Simulation summary

We ran r2SCAN+U on the (0 1 5) surface of barium gadolinium nickel oxide BaGd2NiO5 [Immm, orthorhombic] and found that its surface energy is 1.04 J m⁻².

When the (0001) surface of chromium manganese nickel silicide Cr3Mn3Ni16Si7 [R3m, rhombohedral] is calculated with r2SCAN, the surface energy is 2.06 J m⁻².

When the (1 1 1) surface of potassium barium niobium oxide K4BaNb5O15 [C2/m, monoclinic] is calculated with r2SCAN, the surface energy is 1.00 J m⁻².

We ran r2SCAN on the (1 0 0) surface of Ca5Sb3O [I4/mcm, tetragonal] and found that its surface energy is 0.63 J m⁻².

When the (1 0 2) surface of LaAsTe [Pnma, orthorhombic] is calculated with r2SCAN (remark: may be polar), the surface energy is 0.68 J m⁻².

When the (1 0 0) surface of lithium calcium antimonide LiCaSb [Pnma, orthorhombic] is calculated with r2SCAN, the surface energy is 0.77 J m⁻².

We ran r2SCAN on the (1 0 1) surface of yttrium silicide Y3Si [Pnma, orthorhombic] and found that its surface energy is 1.18 J m⁻².

When the (1 0 0) surface of ordered Mg0.4Cd0.6Te0.2S0.8 [Cmc2_1, orthorhombic] is calculated with r2SCAN, the surface energy is 0.34 J m⁻².

We ran r2SCAN on the (1 1 0) surface of bismuth copper selenide BiCu3Se4 [I-42m, tetragonal] and found that its surface energy is 0.30 J m⁻².

When the (10-12) surface of hexagonal TcBaO3 is calculated with r2SCAN (remark: perhaps lowered by a distortion), the surface energy is 1.37 J m⁻².

When the (0 0 1) surface of silver zinc gallium sulfide AgZn2GaS4 [I-42m, tetragonal] is calculated with r2SCAN, the surface energy is 0.63 J m⁻².

We ran r2SCAN on the (0001) surface of V4GaSnC2 [P-6m2] and found that its surface energy is 1.25 J m⁻².